First-principles data

According to SevenNet-0 (machine-learned potential), a neutral Sn vacancy (site 2 of 2) in MgSn2O5 (Cmc21) (32-atom cell, from the pure elements) has a ΔEf of 7.41 eV.
At the MVS level, the (010) surface plane of Rh5Sn (C2/m) (5.8 Å slab) shows a mean density of states in a window of roughly ±0.2 eV centred on EF of 1.688 states/eV per atom.
According to r²SCAN+SOC, Ca substituting for Sc in Y4ScAs5 (I4/m) (1 in 4) (remark: doubtful: it includes the strain energy of another functional's geometry) has a substitution energy E_sub of 0.62 eV.
According to r²SCAN, Ni6SnGeSe8 (Imm2) has a mean density of states in a window of roughly ±0.4 eV centred on EF of 0.821 states/eV per atom and an energy of mixing ΔE_mix (reference states: Ni3GeSe4 and Ni3SnSe4, both in space group Amm2) of 1.548 meV per atom.